Computed values

formula; space group; case; theory; remark; result
Ag₂SiTe₃; #36; -; r2SCAN; -; volume per atom 30.5 Å³/atom
rock-salt BaO; Fm-3m; Ce substituting for Ba, 25% Ce; TM; doubtful: the moment doesn't fit the electron count, so bands are partly filled on this k-mesh; "net spin magnetisation per cell 1.199 Bohr magnetons; max. atomic spin moment ms 1.009 Bohr magnetons"
CaIn₃Bi₂; #15; (100) slab, slab thickness = 10.6 Å; PBEsol; -; E_vac − EF 4.06 eV
Ti₂InN; #160; -; r2SCAN; -; "a-axis length 3.058 angstrom; lattice parameter c 21.20 angstrom"
I; #63; Iᵢ×, 32-atom supercell, referenced to the pure elements; rVV10; doubtful: it relaxed to a cell whose proportions differ from the given one's by over 8%; formation energy E_f 1.55 eV
HRhS2; Pmn21; sheet, 2 layers; LDA; -; calculated direct band gap 0.473 eV
MnPtSeS₃; #6; -; LDA; not the ground state; total magnetic moment per atom 0.49 Bohr magnetons per atom
ScHfAl₄; #216; V_Hf×, 48-site supercell; r2SCAN; -; density of states within about 0.4 eV of the Fermi energy 0.407 states/eV per atom
Ti₄W₄C₅; #160; O_C (site 2 of 3), site fraction 1/10; r2SCAN; -; density of states within about 0.4 eV of the Fermi energy 0.480 states/eV per atom
Mn₃Fe₂Co₂; #160; (112̄0) slab, slab thickness = 3.6 Å; r2SCAN; doubtful; E_vac − EF 3.86 eV
RbScCr2O8; C2/m; F substituting for O (site 1 of 3), 1 in 24; HSE06; doubtful; calculated widest DOS gap near the Fermi level EF 2.599 eV
Mg2AgInS4; Fmm2; -; MN12-SX; -; median optical transition energy 7.282 eV
BaZn₂Al; #160; (112̄0) slab, slab thickness = 6.5 Å; PBEsol; -; E_vac − EF 3.29 eV
CdHg₅STe₅; #8; V_Hg× (site 4 of 5), 36-atom supercell, referenced to the pure elements; r2SCAN; -; formation energy E_f 1.56 eV
FeCo₃Pd₃; #44; (010) slab, slab thickness = 5.3 Å; PBEsol; -; E_vac − EF 4.75 eV
Sr2CaPt4Ga3; C222; Co substituting for Pt (site 3 of 3), 1 in 12; PBEsol; -; substitution energy 2.33 eV